{"formula": "reaction Ir(CH2CHCHCH2)(Cp)* → Ir(CH2CHCCH2)(Cp)* + H* on Ir(211) precovered with 5.5 H per nm²", "case": "1.82 nm² surface supercell", "xc": "r²SCAN+rVV10//rev-vdW-DF2", "remark": "the same calculation in rev-vdW-DF2 missed its lab check on clean surfaces' barriers", "activation barrier relative to the adsorbed reactant [eV]": 0.82, "transition-state energy relative to the gas-phase reactant [eV]": -3.03}
{"formula": "bond-breaking step HCOOH* → CHOH* + oxygen adatom on molybdenum (110) with a preadsorbed PF3 density of 3.6 nm⁻²", "case": "1.12 nm² surface supercell", "xc": "optB88-vdW//rev-vdW-DF2", "remark": "the same calculation in rev-vdW-DF2 missed its lab check on clean surfaces' barriers", "activation barrier relative to the adsorbed reactant [eV]": 0.34, "E_a of the reverse step, with the products adsorbed apart as the reference [eV]": 1.53, "coverage-induced shift of the transition-state energy from its clean-surface value, both relative to the gas phase [eV]": -0.19}
{"formula": "dissociation step *HCOOH → *HCO + *OH on F/Rh(111) with 9.9 F atoms per nm² already on the surface", "case": "1.01 nm² surface supercell", "xc": "r²SCAN+rVV10//rev-vdW-DF2", "remark": "the same calculation in rev-vdW-DF2 missed its lab check on clean surfaces' barriers; the layer rearranges into a higher form than its reference, and a lower one may exist; the slab's lower magnetic state isn't used", "activation barrier relative to the adsorbed reactant [eV]": 1.93, "E_a of the reverse step, with the products adsorbed apart as the reference [eV]": 0.98, "transition-state energy relative to the gas-phase reactant [eV]": 0.26}